First-principles data

compound	space group	functional	result
Al₅CuHf	P4/mmm, tetragonal	r2SCAN meta-GGA	interband ε2 (0.5 eV) 38; interband ε2 (0.75 eV) 35; interband ε2 (1 eV) 37; interband ε2 (1.25 eV) 26; interband ε2 (1.5 eV) 22; interband ε2 (2 eV) 21
PdCo₃	I4/mmm, tetragonal	r2SCAN meta-GGA	reflectance (450 nm) 65 %; reflectance (550 nm) 62 %; reflectance (633 nm) 67 %; reflectance (650 nm) 67 %
Pd₆MnSb₂	C2/m, monoclinic	r2SCAN meta-GGA	plasma frequency 4.43 eV; rms Fermi velocity 5.51 ×10⁵ m/s; resistivity times mean free path 14.4 ×10⁻¹⁶ Ω m²; lowest plasma frequency 3.59 eV; highest plasma frequency 5.30 eV; resistivity times mean free path along best axis 10.3 ×10⁻¹⁶ Ω m²
Ag₂CaSrBr₆	R3, rhombohedral	r2SCAN+rVV10	mean Bader basin volume (Ag) 20.3 Å³; mean Bader basin volume (Sr) 19.6 Å³; mean Bader basin volume (Ca) 13.9 Å³; mean Bader basin volume (Br) 37.7 Å³
Ti₃C₂O	C2/m, monoclinic	r2SCAN meta-GGA	permittivity at 633 nm (ε1) 0.17; permittivity at 633 nm (ε2) 6.0
SnYS	P4/nmm, tetragonal	HSE06 hybrid DFT	computed band gap 0.00 eV
VPtCs₂S₄	Fddd, orthorhombic	r2SCAN+rVV10	computed least direct gap 0.23 eV; computed band gap with spin-orbit coupling 0.06 eV
NiCa₂Ge₂	C2/m, monoclinic	r2SCAN meta-GGA	plasma frequency 3.17 eV; rms Fermi velocity 4.29 ×10⁵ m/s; resistivity times mean free path 22.8 ×10⁻¹⁶ Ω m²; lowest plasma frequency 2.20 eV; highest plasma frequency 4.25 eV; resistivity times mean free path along best axis 13.5 ×10⁻¹⁶ Ω m²
YPTe	Pnma, orthorhombic	HSE06 hybrid DFT	computed band gap 0.16 eV
Bi₂Sr₅OS	P4/mmm, tetragonal	r2SCAN shifted to the HSE06 gap + spin-orbit coupling	refractive index at long wavelengths 2.71; electronic permittivity 7.33; refractive index at 589 nm 3.02; birefringence at long wavelengths 0.054; birefringence at 589 nm 0.051; onset of direct absorption at 1 per μm 1.08 eV
Sn₆Au₄K	Fddd, orthorhombic	r2SCAN meta-GGA	shear modulus 24.4 GPa; Young's modulus 64.9 GPa; Poisson ratio 0.33; density 9.41 g/cm³; hydrostatic bulk modulus 63.5 GPa; universal anisotropy index 0.30
Ta₄ScC₄	I4/m, tetragonal	r2SCAN meta-GGA	computed band gap with spin-orbit coupling 0.00 eV